Within BLYP+D3, tetragonal Na2MgZnAs2 in P-4m2 is found to have a cell volume per atom of 22 Å^3/atom.